DFT results

At the B3LYP-D4/C-PCM level, the fourth transition state in the aqueous cleavage of the Si-O bond of SiF3-OSi(OH)3 (a cluster model of SiO2) by HF2⁻ with NH4⁺ (3 further explicit waters, etchant at 1 mol/L, its parts already together, associative path; at this point: Si-O breaks) shows a Si-O distance (bond to the leaving group) of 3.144 Å and a magnitude of the imaginary frequency of 51 cm-1.
At the RPBE ΔSCF on r2SCAN+rVV10 geometries level, a Ta atom (bonded to 5 Cl, and to 2 Si and 2 Ti of the surface) of intact adsorbed TaCl5 on clean (001) face of TiSi2 in the C54 structure (surface coverage 0.64 nm⁻²) (remark: not checked against measurements; the thin slab distorts; the surface is metastable, as it has a lower form; at best metastable, as a reacted form is lower; less sure for a transition metal in a compound) shows a core-level Ta 4f7/2 binding-energy shift (relative to Ta bonded to 5 Cl in gaseous TaCl5, after adding the adsorbate-free surface's work function) of -6.15 eV.